First-principles data

InGaZnO₄ (amorphous, low density, 5.24 g/cm³), In atom (neighbours O at 2.09, 2.12, 2.16, 2.16 and 2.21 Å; nearest metal Ga at 3.00 Å; 4.37 Å from the defect) at interstitial H (charge 0; as H on metal; nearest metals Zn at 1.7 Å, Zn at 1.8 Å, In at 3.0 Å, Zn at 3.1 Å and Ga at 3.5 Å); DFT (r2SCAN) (remark: a learned potential made the glass; the structure isn't a minimum in HSE06; this form is never the stable one in HSE06); l = 0 component of the spin population in the atom's PAW augmentation sphere: -0.002 electrons; spin-up minus spin-down p occupancy of the atom's PAW sphere: 0.001 electrons; spin-up minus spin-down d occupation in the atom's PAW sphere: 0.002 electrons